{"formula": "amorphous Zr79B13Si8", "xc": "r2SCAN", "remark": "a learned potential made the glass; this method failed its lab check", "κe + κL at 100 K [W/(m·K)]": 1.81, "κe + κL at 150 K [W/(m·K)]": 2.55, "κe + κL at 200 K [W/(m·K)]": 3.27, "κe + κL at 250 K [W/(m·K)]": 3.98, "κe + κL at 400 K [W/(m·K)]": 6.13, "κe + κL at 500 K [W/(m·K)]": 7.59}
{"formula": "amorphous Hf76Si17Al7 oxynitride with 50% N", "xc": "r2SCAN+rVV10", "remark": "a learned potential made the glass", "high-frequency dielectric constant": 5.37, "ε(0)": 21.4}
{"formula": "melt-quenched amorphous lanthanum hafnium oxide (La0.6Hf0.4O1.7)", "xc": "r2SCAN+rVV10", "remark": "a learned potential made the glass; this method failed its lab check; its conductivities tend to be low", "Allen–Feldman κ at 600 K [W/(m·K)]": 0.835}
{"formula": "melt-quenched amorphous tin aluminum oxide (Sn0.67Al0.33O1.835)", "xc": "r2SCAN with HSE06's shift", "remark": "a learned potential made the glass", "computed Tauc optical gap [eV]": 2.761, "n(633 nm)": 1.974}